DFT results

BiInTeSe2 [R3m, rhombohedral] by HSE06 with spin-orbit coupling => overall single-axis fraction of the CBM spin texture (HSE06) 50 %, HSE06 VBM valley splitting 0.000 meV, difference between the minimum direct gap and the fundamental gap (HSE06+SOC) 0.03 eV